Simulation summary

Within r²SCAN+rVV10, HfSn3S7Te in P3m1 is found to have a formation energy per atom of -0.81 eV per atom.
Within GGA-PBEsol, tetragonal SrZnBiF in P4/nmm ((001) in-plane biaxial strain of +1.5%, no out-of-plane cell relaxation) is found to have an E_strained − E_unstrained of 3.620 meV/atom and an avg. in-plane stress (+ = tension) of 1.680 GPa.